| compound | symmetry | case | method | remark | result |
|---|---|---|---|---|---|
| Cs2CoSe2 | #72 | +1.6% biaxial strain in the (100) plane | GGA-PBEsol | not the ground state | volume 34.0 Å³ per atom |
| MgZnSSe | #160 | on the lattice of CdZnSSe | PET-MAD-S 1.6 (machine-learned potential) | without LO-TO splitting | top optical phonon 317 cm⁻¹ |
| ZnSnO2 | #107 | - | DFT-LDA | - | elastic constant C11 131.9 GPa; elastic constant C12 134.0 GPa; elastic constant C13 56.83 GPa; elastic constant C33 169.5 GPa; elastic constant C44 27.12 GPa |
| Ti2S2SeTe | - | sheet | GGA-PBE | - | calculated band gap 0.00 eV |